The reaction HfCp(NMe2)3 → Hf(C5H5)(NMe2)2* + NMe2* (HfCp(NMe2)3 = (cyclopentadienyl)tris(dimethylamido)hafnium) at a full inhibitor layer of iodoethane (bound by EtI → C2H4* + I* + ½ H2; 2.7 per nm²) on pristine W(110) (simulation cell cross-section 1.48 nm²) was studied in rev-vdW-DF2//r2SCAN+rVV10 (remark: not checked against measurements; the inhibitors move aside, over an unknown barrier), where its transition-state energy (relative to the separated reactants) equals 1.60 eV, its activation barrier (from the adsorbed state) equals 2.25 eV, its shift of the transition-state energy by the inhibitor (inhibited less uninhibited surface, each at its best site) equals 3.98 eV and its reaction energy (from the separated reactants to the adsorbed products) equals -0.09 eV.

The reaction [C6H7N]* + MoO2Cl2 → [C6H7N]·MoO2Cl2 at a full inhibitor layer of aniline (bound by aniline → aniline*; 0.9 per nm²) on amorphous Al2O3 with a surface F density of 7.2 nm⁻² (simulation cell cross-section 1.11 nm²) was studied in HSE06-D3(BJ)//r2SCAN+rVV10 (remark: not checked against measurements; one patch of a glass that a learned potential made; the slab has a lower form), where its transition-state energy (relative to the separated reactants) equals 0.42 eV, its activation barrier (from the adsorbed state) equals 1.51 eV, its reaction energy (from the separated reactants to the adsorbed products) equals 0.41 eV and its reaction energy (from the separated reactants to the separated products) equals 1.55 eV.

Within r2SCAN+rVV10, the reaction RuCp2 → C10H9Ru* + H* (by C-H scission, with the H going to the surface's N; RuCp2 = bis(cyclopentadienyl)ruthenium) at a full inhibitor layer of trimethoxy(propyl)silane (bound by Si(nPr)(OMe)3 → SiC5H13O2* + CH3O*; 1.7 per nm²), less one molecule per cell, on bare TiN(100) (1.78 nm² cell) (remark: not checked against measurements) is found to have a transition-state energy (relative to the separated reactants) of 0.13 eV, an activation barrier (from the adsorbed state) of 1.07 eV, a shift of the transition-state energy by the inhibitor (inhibited less uninhibited surface, each at its best site) of -0.11 eV and a reaction energy (from the separated reactants to the adsorbed products) of -0.12 eV.

Within rev-vdW-DF2//r2SCAN+rVV10, the reaction HfCl4 → HfCl3* + Cl* at a full inhibitor layer of trimethoxy(propyl)silane (bound by Si(nPr)(OMe)3 + H* → SiC5H13O2* + CH4O; 2.5 per nm²) on amorphous HfO2 with 6.7 OH per nm² (1.19 nm² cell) (remark: not checked against measurements; from a constrained structure, not a true saddle; one patch of a glass that a learned potential made; the top may be a constrained point on the way into the layer) is found to have a transition-state energy (relative to the separated reactants) of -0.20 eV and a shift of the transition-state energy by the inhibitor (inhibited less uninhibited surface, each at its best site) of 1.56 eV.

Within ωB97M-V//r2SCAN+rVV10, the reaction O-H* + Ta(NtBu)(NMe2)3 → O-Ta(NHtBu)(NMe2)3* (Ta(NtBu)(NMe2)3 = (tert-butylimido)tris(dimethylamido)tantalum) at a full inhibitor layer of (dimethylamino)trimethylsilane (bound by SiMe3(NMe2) + H* → SiC3H9* + C2H7N; 0.7 per nm²) on methylated amorphous SiO2 as a model for SiOCH, with 2.8 Si–CH3 nm⁻² and 1.4 OH nm⁻² (simulation cell cross-section 1.45 nm²) (remark: not checked against measurements; one patch of a glass that a learned potential made; the slab may have a lower form) is found to have a transition-state energy (relative to the separated reactants) of 0.01 eV, an activation barrier (from the adsorbed state) of 1.08 eV, a shift of the transition-state energy by the inhibitor (inhibited less uninhibited surface, each at its best site) of 0.76 eV and a reaction energy (from the separated reactants to the adsorbed products) of -1.60 eV.

The reaction Mo(NtBu)2(NMe2)* + H2 → MoH(NtBu)2* + HNMe2 on amorphous Si3N4 with 4.3 NH2 and 4.3 NH per nm², carrying the product of N-H* + Mo(NtBu)2(NMe2)2 → N-Mo(NtBu)2(NMe2)* + HNMe2 (simulation cell cross-section 2.33 nm²) was studied in optB88-vdW//r2SCAN+rVV10 (remark: not checked against measurements; its edge-sharing tetrahedra may be unusually reactive; one patch of a glass that a learned potential made; the reference surface relaxed to a lower form; the slab has a lower form), where its transition-state energy (relative to the separated reactants) equals 1.35 eV, its reaction energy (from the separated reactants to the adsorbed products) equals 0.34 eV, its reaction energy (from the separated reactants to the separated products) equals 0.89 eV and its desorption energy of the gaseous product equals 0.55 eV.

Within optB88-vdW//r2SCAN+rVV10, the reaction Hf(NMe2)4 → C8H23HfN4* + H* (by C-H scission; Hf(NMe2)4 = tetrakis(dimethylamido)hafnium) at a full inhibitor layer of C6H6 (bound by C6H6 → C6H6*; 2.5 per nm²), less one molecule per cell, on pristine Ru(0001) (simulation cell cross-section 1.57 nm²) (remark: not checked against measurements; an unconfirmed saddle; the inhibitors move aside, over an unknown barrier) is found to have a transition-state energy (relative to the separated reactants) of -0.26 eV, an activation barrier (from the adsorbed state) of 0.70 eV and a shift of the transition-state energy by the inhibitor (inhibited less uninhibited surface, each at its best site) of 2.46 eV.

The reaction [C4H9S]* + Ru(EtCp)2 → EtCp* + [C4H9S]Ru(EtCp) (Ru(EtCp)2 = bis(ethylcyclopentadienyl)ruthenium) at a full inhibitor layer of butanethiol (bound by BuSH + OH* → C4H9S* + H2O; 5.2 per nm²) on a-InGaZnO4 (6.9 OH/nm²) (simulation cell cross-section 1.16 nm²) was studied in HSE06-D3(BJ)//r2SCAN+rVV10 (remark: not checked against measurements; from a constrained structure, not a true saddle; one patch of a glass that a learned potential made; the slab has a lower form), where its transition-state energy (relative to the separated reactants) equals 3.25 eV and its activation barrier (from the adsorbed state) equals 3.96 eV.

Within r2SCAN+rVV10, the reaction Si-O + H2O → Si-OH + H-O of one molecule with one Si-O bond in MgSiO3 glass (typical-bond average, N = 3) (remark: barely checked against measurements; a learned potential made the glass; probably about 0.2 eV too low, to judge by coupled cluster on molecules; the search is unsure in glasses with a metal; at some sites the attacked bond doesn't fully break) is found to have a transition-state energy (relative to the free gas and the empty glass) of 1.26 eV.

Within rev-vdW-DF2//r2SCAN+rVV10, the reaction Ru(EtCp)2 → Ru(EtCp)* + EtCp* (Ru(EtCp)2 = bis(ethylcyclopentadienyl)ruthenium) at a full inhibitor layer of butylphosphonic acid (bound by BuPO3H2 → PC4H10O3* + ½ H2; 5.9 per nm²) on pristine Mo(110) (simulation cell cross-section 1.54 nm²) (remark: not checked against measurements; a structure isn't fully relaxed; a surface atom is drawn up, over an unknown barrier; from a constrained structure, not a true saddle; its electronic state is in doubt) is found to have a transition-state energy (relative to the separated reactants) of 9.10 eV, an activation barrier (from the adsorbed state) of 9.55 eV and a shift of the transition-state energy by the inhibitor (inhibited less uninhibited surface, each at its best site) of 11.26 eV.

Within PBE0-D3(BJ) on r2SCAN+rVV10 geometries, the reaction Si-O + HF → Si-F + H-O of one molecule with one Si-O bond in amorphous Si44O66 cell representing SiOₓ at x = 1.5 (for cleavage of one representative 1.63 Å bond between the attacked Si, bound to 3 O and 1 Si, and the leaving O, bridging 2 Si at 146°) (remark: barely checked against measurements; the glass is a bond-switching model; probably about 0.2 eV too low, to judge by coupled cluster on molecules) is found to have a transition-state energy (relative to the free gas and the empty glass) of 1.19 eV and an activation barrier (from the molecule's lowest state beside the bond) of 1.52 eV.